Computed values

compound  space group  system  theory  remark  result
gas-phase dissociative electron attachment e⁻ + GaMe2(nBu) → GaMe(nBu) + CH3⁻  -  -  r2SCAN-D4//ωB97X-D3(BJ)  not checked against measurements  Eth (thermochemical, 0 K) 3.11 eV
aqueous cleavage of the Si-O bond of Si(CH2NH2)(OH)2-OSiH3 (a cluster model of a low-k film or a silane's monolayer) by water (helped by H3PO4)  -  plus 3 explicit H2O, etchant conc. 1 M, proceeding associatively  ωB97M-V/SMD//B3LYP-D4  this method missed its lab check  gas-phase electronic contribution to the activation free energy at 25 °C 89.8 kJ/mol; continuum solvation contribution to ΔG‡ at 25 °C -41.2 kJ/mol; zero-point vibrational energy (ZPVE) contribution to the Gibbs energy of activation at 25 °C -4.8 kJ/mol; ΔH_therm contribution to ΔG‡(25 °C) -4.3 kJ/mol; entropic barrier −TΔS‡ at 25 °C 11.0 kJ/mol
TiAl3  I4/mmm  Au on Al's site, the lowest of the inequivalent sites  RPBE on r2SCAN geometries  not checked against measurements  solution energy of Au relative to bulk Au and bulk Al 0.11 eV
gas-phase dissociative ionization e⁻ + AlMe(NEtMe) → AlMe⁺ + NEtMe + 2 e⁻  -  -  ωB97M-V//ωB97X-D3(BJ)  not checked against measurements  Eth (thermochemical, 0 K) 9.91 eV
Cu  #225  cleavage along a (111) plane doped with Fe at Cu sites, Fe at the cleaved surface after relaxation, Fe areal density 4.52 nm⁻², i.e. 1 per 4 in-plane primitive cells, uncharged cell, interlayer spacing 2.06 Å at the cut  DFT-r2SCAN  -  WF (of the face with Fe) 4.85 eV
wurtzite Ga0.75Sc0.25N with La on 8.33% of the cation sites  -  stress-free, one quasi-random Ga32Sc12La4N48 cell  DFT-PBEsol  not checked against measurements  kt^2 10.6 %
amorphous Al2O3 bearing 7.2 OH groups per square nanometer  -  O atom (in a molecule with no bond to the surface; bonded to H and C; donating an H bond to O) of intact adsorbed CF3COOH, adsorbed at a surface density of 0.90 × 10¹⁴ per cm²  HSE06 ΔSCF on r2SCAN+rVV10 geometries  not checked against measurements; one small patch, and a learned potential made the glass; the surface is metastable, as it has a lower form; at best metastable, as a reacted form is lower  O 1s binding energy shift relative to O bonded to H and C in gas-phase CF3COOH -2.87 eV
tetragonal rutile SnO2  -  point defect P_O, global-minimum configuration found for each charge state  DD-r2SCAN  the same atoms are lower as another defect; a doubtful state; not checked against measurements  relaxation volume in charge state +3 with the Fermi level at the valence band maximum 21.3 Å^3; V_rel (q = +3, EF = CBM) 47.1 Å^3; dE_f/dε_∥ ((001) biaxial strain, tension positive, charge state +3, EF = E_VBM) -426 meV/%; dE_f/dε for uniaxial stress ∥ [100] (ε > 0 in tension, q = +3, EF = E_VBM, min. over orientations) -111 meV/%; maximum strain derivative of the defect formation energy over orientations, uniaxial tension along [100], charge state +3, Fermi level at the VBM -58 meV/%
t-phase (P42/nmc) HfO2 with an uncompensated O-vacancy concentration of 3.12% of O sites  -  sharing the in-plane lattice of the polar phase's (111) film at +2% biaxial strain, in the orientation where its own energy is lowest, Hf32O62 computational cell  DFT-r2SCAN  not checked against measurements; the tetragonal cell is distorted, and is tetragonal only on average  smallest pseudocubic lattice constant 5.078 Å; intermediate pseudo-cubic cell parameter 5.089 Å; longest pseudocubic lattice constant 5.234 Å
(-111)-oriented monoclinic ZrO2 after surface hydroxylation (4.5 × 10¹⁴ OH/cm² in bridging sites)  -  O atom (in CH3O3S; bonded to S, and to Zr of the surface; one of 3 alike) of the adsorbed product of the step OH* + MeSO3H → O3SMe* + H2O, adsorbed at a surface density of 0.75 × 10¹⁴ per cm²  r2SCAN ΔSCF on r2SCAN+rVV10 geometries  not checked against measurements; the product may have lower forms  O 1s binding energy shift relative to O bonded to S in gas-phase methanesulfonic acid -1.27 eV; initial-state part of the O 1s shift (relative to O bonded to S in gaseous MeSO3H) 0.41 eV; final-state (screening) part of the O 1s shift (relative to O bonded to S in gaseous MeSO3H) -1.68 eV
SiO2 on polar 4H-SiC surfaces  -  O atom (bonded to 3 Si at 1.75 to 1.78 Å; 1.8 Å from the defect's centre; 4.0 Å into the amorphous SiO2 from the interface at the Si face (0001) of 4H-SiC) at a Si dangling bond (backed by three O) (charge +1; 4.3 Å into the amorphous SiO2 from the interface at the Si face (0001) of 4H-SiC) in a stack  PBEsol ΔSCF on HSE06 geometries  atoms' shifts narrowly missed their lab check; one small model of the interface  core-level shift (CLS) of O 1s from its mean binding energy inside the pristine (defect-free) amorphous SiO2 2.57 eV; initial-state O 1s CLS vs. the mean line of the defect-free a-SiO2 interior 2.88 eV; final-state contribution to the O 1s core-level shift relative to the mean line inside defect-free amorphous SiO2 -0.31 eV
GaN:B (16.7 cat%), layered hexagonal structure with the layers fixed flat  -  εxx = εyy = +1% referred to the wurtzite phase's (0001) plane, one SQS realization, Ga40B8N48  DFT-r2SCAN  not checked against measurements  total energy relative to the wurtzite-structure film 378.7 meV per formula unit